DFT results

| compound | case | functional | Ru–N distance to coordinated ammonia [angstrom] | min. Ru–water bond length [angstrom] | greatest ruthenium–oxygen bond length to an aqua ligand [angstrom] |
|---|---|---|---|---|---|
| aqueous [Ru(NH₃)₂(H₂O)₄]²⁺ ion | octahedral, singlet | B3LYP-D4/C-PCM with no outer waters | 2.102 | 2.145 | 2.191 |